Computed values

[DFT (PBEsol)] AlGaSb2O8 [P2] (remark: without LO-TO splitting): highest phonon wavenumber at q = 0 (without LO–TO splitting) = 761 cm⁻¹
[PET-OMat-S (machine-learned potential)] orthorhombic TlPt₅ [#65] (remark: without LO-TO splitting): highest phonon wavenumber at q = 0 (without LO–TO splitting) = 162 cm⁻¹
[r2SCAN meta-GGA] cubic LuBa₂PO₆ [#225], biaxial ε∥ = +1.6%, (001) plane (remark: without LO-TO splitting): highest phonon wavenumber at q = 0 (without LO–TO splitting) = 739 cm⁻¹
[rVV10] Zr2TiSe6 [C2/m] (remark: without LO-TO splitting): highest phonon wavenumber at q = 0 (without LO–TO splitting) = 250 cm⁻¹